YInSc$_2$O$_6$ (R32, rhombohedral), under an applied pressure of 16 GPa; PBEsol0; calculated energy gap 4.6 eV
Bi$_2$RuFeO$_6$ (R3, rhombohedral), -4.5% biaxial (0001) strain at constant perpendicular cell length; SevenNet-l3i5 (machine-learned potential); energy relative to the unstrained structure 62.70 meV/atom; average in-plane stress (σ$_{xx}$ + σ$_{yy}$)/2 (tensile > 0) -22.71 GPa
TiTaNb$_2$Ru$_8$ (R3m, rhombohedral); r2SCAN meta-GGA; DOS near E$_F$ (about ±0.4 eV) 1.134 states/eV per atom
LaY$_4$P$_5$ (R$\bar{3}$m, rhombohedral); DFT (PBE); D$_{calc}$ 4.550 g cm⁻³; mean distance to the closest neighbouring atom 2.861 Å; a-axis lattice constant 4.061 Å; lattice parameter c 49.78 Å; mean distance d$_{avg}$ of the 6 nearest atoms from the P site 2.873 Å
LaNi$_2$Zn (P6$_3$/mmc, hexagonal), +1.5% (10$\bar{1}$0) biaxial strain; DFT (PBE); lattice parameter c 16.74 Å; D$_{calc}$ 7.890 g cm⁻³; mean distance to the closest neighbouring atom 2.661 Å; minimum first-shell distance around Ni 2.535 Å; longest Ni–neighbour distance in the first coordination sphere 2.685 Å; strain perpendicular to the (10$\bar{1}$0) plane -1.319 %
Mg$_2$Mn$_3$O$_8$ (C2/m, monoclinic); DFT (PBEsol); largest local spin magnetic moment μ$_{spin}$ 2.411 μ_B
Ti2V2Si3Pd (Pm), +2% uniaxial strain along [001], other dimensions held; r2SCAN meta-GGA; calculated energy gap 0.0 eV
CaMn$_3$Pt$_4$O$_{12}$ (Immm, orthorhombic); r2SCAN meta-GGA; total magnetic moment per atom 0.2 Bohr magnetons per atom
LaAg2In (Fm-3m); LAK; calculated energy gap 0.0 eV
ZnWO$_3$ (R$\bar{3}$c, rhombohedral), +1% axial strain in the [11$\bar{2}$0] direction; DFT (PBE); DOS near E$_F$ (about ±0.2 eV) 0.412 states/eV per atom
HfNbS$_4$, 2D form; r2SCAN meta-GGA; work function φ 5.4 eV
zinc-blende ZnSe (F-43m); PBE+D3(BJ); heat of formation -0.7 eV atom⁻¹; vs experiment: formation enthalpy = -170.5 kJ/mol (α, 298.15 K, third-law evaluation, transpiration vapour pressure)
In$_2$GaAlO$_6$ (R3, rhombohedral), +2% axial strain in the [0001] direction; DFT (PBE); average volume per atom 11 Å^3/atom
AlGa5P6 (Cm), +2% biaxial strain in the (100) plane; DFT (PBE); a-axis lattice constant 6.708 Å; lattice parameter b 11.91 Å; lattice parameter c 6.877 Å; D$_{calc}$ 3.611 g cm⁻³; mean distance to the closest neighbouring atom 2.386 Å; minimum first-shell distance around P 2.381 Å
HfNbTa$_2$Mo$_4$ (P4/mmm, tetragonal); SevenNet-0 (machine-learned potential); elastic constant C$_{44}$ 22.67 GPa; polycrystalline Poisson's ratio ν (Hill average) 0.433; longitudinal wave speed c$_L$ in a polycrystal 4.507 km s⁻¹; aggregate shear-wave velocity V$_S$ 1.554 km s⁻¹; θ$_D$^el 203.4 K
GeHfO$_4$ (Cmmm, orthorhombic); PW91 (remark: doubtful: it includes the strain energy of another functional's geometry); heat of formation -2.5 eV atom⁻¹
CsCl-type RuSi (Pm-3m); DFT (PBE); DOS near E$_F$ (about ±0.2 eV) 0.119 states/eV per atom; G$_H$ 108.3 GPa; E$_{Hill}$ 284.7 GPa; elastic constant C$_{11}$ 499.9 GPa; elastic constant C$_{12}$ 132.6 GPa; elastic constant C$_{44}$ 74.96 GPa
α-Ti (P63/mmc), -2.4% biaxial strain in the (0001) plane; GFN1-xTB (tight binding); energy relative to the unstrained structure 17.78 meV/atom; average in-plane stress (σ$_{xx}$ + σ$_{yy}$)/2 (tensile > 0) -7.122 GPa
LuNbP$_2$I$_2$ (Pm, monoclinic), +4.5% (100) biaxial strain; PBE+D3(BJ); a-axis lattice constant 6.068 Å; lattice parameter b 3.981 Å; lattice parameter c 7.000 Å; D$_{calc}$ 5.731 g cm⁻³; mean distance to the closest neighbouring atom 2.645 Å; minimum first-shell distance around I 3.015 Å
FeMn3 (Pm-3m); WC (remark: doubtful); DOS near E$_F$ (about ±0.2 eV) 1.542 states/eV per atom; average v$_F$ 2.976 10⁵ m/s
Ni$_4$MgGe (P$\bar{6}$m2, hexagonal); DFT (PBE); DOS near E$_F$ (about ±0.2 eV) 0.627 states/eV per atom
Sn$_3$S$_2$Se (C2/m, monoclinic), under uniaxial strain of +2% in the [001] direction, other dimensions fixed; HSE06@PBE; calculated direct gap E$_g$,dir 0.726 eV
MoCoSi (F-43m); DFT (PBE); frequency of the lowest Γ-point optical mode (negative values denote imaginary frequencies) 260.8 cm⁻¹
Ge$_5$SiN$_8$ (Pm, monoclinic), -2.4% (001) biaxial strain; DFT (PBEsol); average volume per atom 12 Å^3/atom